According to CCSD(T)//ωB97X-D3(BJ), the gas-phase reaction of IrCl(CO)$_2$ with SiH$_2$Cl$_2$ giving the oxidative-addition product IrH(SiHCl$_2$)Cl(CO)$_2$ (remark: the same calculation in ωB97M-V missed its lab check on transition metals' reaction enthalpies) has a reaction enthalpy ΔH$_r$ (298 K) of -126.7 kJ/mol.
According to PBE0-D3(BJ)//ωB97X-D3(BJ), the gas-phase reaction Al(CH3)3 + Si(OH)3(Si(OH)3) → Al(Si(OH)3)(CH3)2 + Si(OH)3(CH3) (second reactant: a molecular model of an oxygen vacancy, which is an Si-Si bond; surface modeled: silica) (remark: not checked against measurements; the pair has a much lower bound form, so the molecule may stay on the site instead) has a reaction enthalpy ΔH$_r$ (298 K) of -8.6 kJ/mol.
According to RPBE//PBE0-D3(BJ), the gas-phase reaction cyclo[CH2CH2CH2CH2CHCH] → cyclo[CH2CH2CHCH2CHCH] + H (remark: not checked against measurements) has a heat of reaction, ΔH, at 298 K of 379.1 kJ/mol.
At the CCSD(T)//PBE0-D3(BJ) level, the gas-phase reaction SiHMe(OEt)2 → SiH2Me(OEt) + MeCHO (remark: not checked against measurements) shows a ΔrH(298 K) of 179.5 kJ/mol.
At the r2SCAN-D4//ωB97X-D3(BJ) level, the gas-phase oxidative addition Pt(CH3)2(cod) + CH4 → PtH(CH3)3(cod) (cod: 1,5-cyclooctadiene) (remark: the same calculation in ωB97M-V missed its lab check on transition metals' reaction enthalpies; the path may end in a higher isomer of the product) shows a reaction enthalpy ΔH$_r$ (298 K) of 127.0 kJ/mol.
At the PBE0-D3(BJ) level, the gas-phase reaction As(NMe2)3 → AsH(NMe2)2 + MeN=CH2 (remark: not checked against measurements) shows a ΔrH(298 K) of 108.8 kJ/mol and a reaction entropy ΔS$_r$ (298 K, 1 bar) of 181 J/(mol K).
At the ωB97M-V//PBE0-D3(BJ) level, the gas-phase reaction Nb(NtBu)(NEt2)3 + H2O → Nb(NtBu)(NEt2)2(OH) + HNEt2 (remark: not checked against measurements) shows a ΔrH(298 K) of -51.4 kJ/mol, a reaction free energy at 298 K and 1 bar of -64 kJ/mol, a reaction free energy at 500 K and 1 bar of -75 kJ/mol and a reaction free energy at 700 K and 1 bar of -86 kJ/mol.
At the CCSD(T)//ωB97X-D3(BJ) level, the gas-phase ligand exchange PtCl2(CO)2 + Zn(C2H5)2 → Pt(C2H5)Cl(CO)2 + Zn(C2H5)Cl (remark: not checked against measurements) shows a reaction enthalpy ΔH$_r$ (298 K) of -114.1 kJ/mol.
At the optB88-vdW//PBE0-D3(BJ) level, the gas-phase reaction SiH3Cl → SiHCl + H2 (remark: not checked against measurements) shows a heat of reaction, ΔH, at 298 K of 178.8 kJ/mol.
According to CCSD(T)//PBE0-D3(BJ), the gas-phase reaction SbH3 + HF → SbH2F + H2 (remark: not checked against measurements) has a ΔrH(298 K) of -8.5 kJ/mol.
At the r2SCAN+rVV10//PBE0-D3(BJ) level, the gas-phase reaction AlHCl2 → AlCl + HCl (remark: the same calculation in ωB97M-V missed its lab check) shows a heat of reaction, ΔH, at 298 K of 235.0 kJ/mol.
At the ωB97M(2)//PBE0-D3(BJ) level, the gas-phase reaction In(tBu)Cl2 → InHCl2 + Me2C=CH2 (remark: not checked against measurements) shows a ΔrH(298 K) of 91.5 kJ/mol.
According to PBE0-D3(BJ)//ωB97X-D3(BJ), the gas-phase formation of Ti(SiCl$_3$)F$_3$ and SiCl$_3$F from TiF$_4$ and Si$_2$Cl$_6$ by silylation (remark: not checked against measurements) has a reaction enthalpy ΔH$_r$ (298 K) of 58.0 kJ/mol.
According to ωB97M(2)//PBE0-D3(BJ), the gas-phase reaction Zn(C2H5)I → ZnI + C2H5 (remark: not checked against measurements) has a heat of reaction, ΔH, at 298 K of 282.8 kJ/mol.
According to ωB97M-V//PBE0-D3(BJ), the gas-phase reaction Al(iPr-amd)Cl2 → AlHCl2 + CH3CH(CH3)NC(CH3)NC(CH3)CH3 (iPr-amd: N,N'-diisopropylacetamidinate) (remark: not checked against measurements) has a heat of reaction, ΔH, at 298 K of 312.2 kJ/mol.
At the r2SCAN-D4//PBE0-D3(BJ) level, the gas-phase reaction InEt2(hmds) + HF → InEt2F + SiMe3(NHSiMe3) (hmds: bis(trimethylsilyl)amido) (remark: not checked against measurements) shows a ΔrH(298 K) of -55.4 kJ/mol.
According to ωB97M-V//PBE0-D3(BJ), the gas-phase reaction Rh(acnac)3 + H2 → RhH(acnac)2 + Hacnac (acnac: 4-methylamino-3-penten-2-onato) (remark: not checked against measurements) has a ΔrH(298 K) of 64.4 kJ/mol, a reaction free energy at 298 K and 1 bar of 30 kJ/mol, a reaction free energy at 500 K and 1 bar of 7 kJ/mol and a reaction free energy at 700 K and 1 bar of -14 kJ/mol.
At the PW6B95-D3(BJ)//ωB97X-D3(BJ) level, the vapor-phase conversion of Rh(CH$_2$CHCH$_2$)$_3$ and SiH$_2$I$_2$ into Rh(CH$_2$CHCH$_2$)$_2$I and SiH$_2$ICH$_2$CHCH$_2$ by exchange of ligands (remark: not checked against measurements) shows a reaction enthalpy ΔH$_r$ (298 K) of -17.4 kJ/mol.
At the CCSD(T)//ωB97X-D3(BJ) level, the vapor-phase conversion of ZrF$_4$ and AlH$_3$ into ZrHF$_3$ and AlH$_2$F by exchange of ligands (remark: not checked against measurements) shows a reaction enthalpy ΔH$_r$ (298 K) of 30.2 kJ/mol.
According to ωB97M-V//PBE0-D3(BJ), the gas-phase reaction Si(CH3)3(N(C(CH3)(NCH3))(CH3)) → Si(CH3)3(N(C(CH3)(N))(CH3)) + CH3 has a heat of reaction, ΔH, at 298 K of 322.2 kJ/mol.
According to rev-vdW-DF2//PBE0-D3(BJ), the gas-phase reaction Al(N(CH3)2)2(hfac) → Al(N(CH3)2)(hfac) + N(CH3)2 (hfac: hexafluoroacetylacetonate) (remark: not checked against measurements) has a heat of reaction, ΔH, at 298 K of 286.0 kJ/mol.
At the ωB97M-V//PBE0-D3(BJ) level, the gas-phase reaction Al(iPr-amd)Cl2 → Al(CH3CH(CH3)NC(CH3)NCHCH3)Cl2 + CH3 (iPr-amd: N,N'-diisopropylacetamidinate) (remark: not checked against measurements) shows a heat of reaction, ΔH, at 298 K of 330.6 kJ/mol.
At the PBE0-D3(BJ) level, the gas-phase reaction Sc(OEt)3 + H2O → Sc(OH)(OEt)2 + EtOH (remark: not checked against measurements) shows a ΔrH(298 K) of 10.1 kJ/mol and a reaction entropy ΔS$_r$ (298 K, 1 bar) of 24 J/(mol K).
According to r2SCAN-D4//ωB97X-D3(BJ), the vapor-phase conversion of TaF$_5$ and SiCl$_4$ into TaClF$_4$ and SiCl$_3$F by exchange of ligands (remark: not checked against measurements) has a reaction enthalpy ΔH$_r$ (298 K) of -22.7 kJ/mol.